Calculated properties

[r2SCAN] SnInF6 (space group Fm-3m), recoil-free γ-ray resonance absorption by tin-119: δIS (Sn, rel. to CaSnO3 or SnO2) = 1.70 mm/s, Mössbauer quadrupole splitting of tin = 0.00 mm/s
[r2SCAN] SnCoZr4 (space group P4/mcc), recoil-free γ-ray resonance absorption by tin-119: δIS (Sn, rel. to CaSnO3 or SnO2) = 1.75 mm/s, Mössbauer quadrupole splitting of tin = -1.49 mm/s, Vzz at the Sn nucleus = 17.9 ×10²¹ V/m², Sn-site field-gradient asymmetry parameter = 0.00
[r2SCAN] Sn2Ni9V (space group P4/mmm), recoil-free γ-ray resonance absorption by tin-119: δIS (Sn, rel. to CaSnO3 or SnO2) = 1.36 mm/s, Mössbauer quadrupole splitting of tin = -0.10 mm/s, Vzz at the Sn nucleus = 1.19 ×10²¹ V/m², Sn-site field-gradient asymmetry parameter = 0.00
[r2SCAN] NaTlSnF6 (space group P312), 119Sn Mössbauer spectrum: δIS (Sn, rel. to CaSnO3 or SnO2) = -0.24 mm/s, Mössbauer quadrupole splitting of tin = -0.16 mm/s, Vzz at the Sn nucleus = 1.95 ×10²¹ V/m², Sn-site field-gradient asymmetry parameter = 0.00
[r2SCAN] Cs2CdSnO4 (space group I-4), 119Sn Mössbauer spectrum: δIS (Sn, rel. to CaSnO3 or SnO2) = 0.60 mm/s, Mössbauer quadrupole splitting of tin = -0.37 mm/s, Vzz at the Sn nucleus = 4.47 ×10²¹ V/m², Sn-site field-gradient asymmetry parameter = 0.00
[r2SCAN] Sn2CuNi (space group P-3m1), recoil-free γ-ray resonance absorption by tin-119: δIS (Sn, rel. to CaSnO3 or SnO2) = 1.92 mm/s, Mössbauer quadrupole splitting of tin = -0.67 mm/s, Vzz at the Sn nucleus = 8.14 ×10²¹ V/m², Sn-site field-gradient asymmetry parameter = 0.00
[r2SCAN] SnIrY (space group Pnma), recoil-free γ-ray resonance absorption by tin-119: δIS (Sn, rel. to CaSnO3 or SnO2) = 1.55 mm/s, Mössbauer quadrupole splitting of tin = -1.07 mm/s, Vzz at the Sn nucleus = 12.7 ×10²¹ V/m², Sn-site field-gradient asymmetry parameter = 0.33
[r2SCAN+rVV10] SnZnMgSe4 (space group I-4), recoil-free γ-ray resonance absorption by tin-119: δIS (Sn, rel. to CaSnO3 or SnO2) = 1.58 mm/s, Mössbauer quadrupole splitting of tin = 0.05 mm/s, Vzz at the Sn nucleus = -0.59 ×10²¹ V/m², Sn-site field-gradient asymmetry parameter = 0.00
[r2SCAN] Sn2Pd9Mg (space group P4/mmm), recoil-free γ-ray resonance absorption by tin-119: δIS (Sn, rel. to CaSnO3 or SnO2) = 1.68 mm/s, Mössbauer quadrupole splitting of tin = 0.06 mm/s, Vzz at the Sn nucleus = -0.71 ×10²¹ V/m², Sn-site field-gradient asymmetry parameter = 0.00
[r2SCAN] SnAu2Ba2P (space group P-6m2), recoil-free γ-ray resonance absorption by tin-119: δIS (Sn, rel. to CaSnO3 or SnO2) = 1.88 mm/s, Mössbauer quadrupole splitting of tin = 0.81 mm/s, Vzz at the Sn nucleus = -9.73 ×10²¹ V/m², Sn-site field-gradient asymmetry parameter = 0.00
[r2SCAN] SnRhTcHf (space group F-43m), recoil-free γ-ray resonance absorption by tin-119: δIS (Sn, rel. to CaSnO3 or SnO2) = 1.23 mm/s, Mössbauer quadrupole splitting of tin = 0.00 mm/s
[r2SCAN] Sn2Al3NiCa3 (space group P-62m), recoil-free γ-ray resonance absorption by tin-119: δIS (Sn, rel. to CaSnO3 or SnO2) = 1.95 mm/s, Mössbauer quadrupole splitting of tin = 1.93 mm/s, Vzz at the Sn nucleus = -23.3 ×10²¹ V/m², Sn-site field-gradient asymmetry parameter = 0.00
[r2SCAN] SnIn5La6 (space group Cmmm), recoil-free γ-ray resonance absorption by tin-119: δIS (Sn, rel. to CaSnO3 or SnO2) = 2.06 mm/s, Mössbauer quadrupole splitting of tin = -0.20 mm/s, Vzz at the Sn nucleus = 2.40 ×10²¹ V/m², Sn-site field-gradient asymmetry parameter = 0.29
[r2SCAN] Sn2W3V3 (space group R32), recoil-free γ-ray resonance absorption by tin-119: δIS (Sn, rel. to CaSnO3 or SnO2) = 1.27 mm/s, Mössbauer quadrupole splitting of tin = -0.11 mm/s, Vzz at the Sn nucleus = 1.37 ×10²¹ V/m², Sn-site field-gradient asymmetry parameter = 0.00
[r2SCAN] Ba5Al5Sn (space group P-6m2), 119Sn Mössbauer spectrum: δIS (Sn, rel. to CaSnO3 or SnO2) = 1.97 mm/s, Mössbauer quadrupole splitting of tin = -0.25 mm/s, Vzz at the Sn nucleus = 2.96 ×10²¹ V/m², Sn-site field-gradient asymmetry parameter = 0.00
[r2SCAN] SnNiNd (space group Pnma), recoil-free γ-ray resonance absorption by tin-119: δIS (Sn, rel. to CaSnO3 or SnO2) = 1.72 mm/s, Mössbauer quadrupole splitting of tin = -0.53 mm/s, Vzz at the Sn nucleus = 6.33 ×10²¹ V/m², Sn-site field-gradient asymmetry parameter = 0.32
[r2SCAN] SnNb2Zr (space group Cmcm), recoil-free γ-ray resonance absorption by tin-119: δIS (Sn, rel. to CaSnO3 or SnO2) = 1.68 mm/s, Mössbauer quadrupole splitting of tin = 0.25 mm/s, Vzz at the Sn nucleus = -2.67 ×10²¹ V/m², Sn-site field-gradient asymmetry parameter = 0.85
[r2SCAN] Ta2Mn3Sn (space group P63/mmc), 119Sn Mössbauer spectrum: δIS (Sn, rel. to CaSnO3 or SnO2) = 1.37 mm/s, Mössbauer quadrupole splitting of tin = 0.65 mm/s, Vzz at the Sn nucleus = -6.91 ×10²¹ V/m², Sn-site field-gradient asymmetry parameter = 0.91
[r2SCAN] Sr6CdSnB6O18 (space group R-3), recoil-free γ-ray resonance absorption by tin-119: δIS (Sn, rel. to CaSnO3 or SnO2) = 0.03 mm/s, Mössbauer quadrupole splitting of tin = -0.20 mm/s, Vzz at the Sn nucleus = 2.39 ×10²¹ V/m², Sn-site field-gradient asymmetry parameter = 0.00
[r2SCAN] SnAg2AsS4 (space group P1), recoil-free γ-ray resonance absorption by tin-119: δIS (Sn, rel. to CaSnO3 or SnO2) = 2.84 mm/s, Mössbauer quadrupole splitting of tin = 0.68 mm/s, Vzz at the Sn nucleus = -7.94 ×10²¹ V/m², Sn-site field-gradient asymmetry parameter = 0.48
[r2SCAN] Sn2In2Mg5 (space group C2/m), recoil-free γ-ray resonance absorption by tin-119: δIS (Sn, rel. to CaSnO3 or SnO2) = 2.11 mm/s, Mössbauer quadrupole splitting of tin = 0.45 mm/s, Vzz at the Sn nucleus = -5.06 ×10²¹ V/m², Sn-site field-gradient asymmetry parameter = 0.66
[r2SCAN] SnInAu2La (space group P4/nmm), recoil-free γ-ray resonance absorption by tin-119: δIS (Sn, rel. to CaSnO3 or SnO2) = 1.72 mm/s, Mössbauer quadrupole splitting of tin = -0.26 mm/s, Vzz at the Sn nucleus = 3.12 ×10²¹ V/m², Sn-site field-gradient asymmetry parameter = 0.00
[r2SCAN] Sn3Rh9Y3P2 (space group P-62m), recoil-free γ-ray resonance absorption by tin-119: δIS (Sn, rel. to CaSnO3 or SnO2) = 1.45 mm/s, Mössbauer quadrupole splitting of tin = -0.17 mm/s, Vzz at the Sn nucleus = 1.96 ×10²¹ V/m², Sn-site field-gradient asymmetry parameter = 0.53
[r2SCAN] SnNi14Sb (space group P4/mmm), recoil-free γ-ray resonance absorption by tin-119: δIS (Sn, rel. to CaSnO3 or SnO2) = 1.35 mm/s, Mössbauer quadrupole splitting of tin = -0.17 mm/s, Vzz at the Sn nucleus = 2.05 ×10²¹ V/m², Sn-site field-gradient asymmetry parameter = 0.00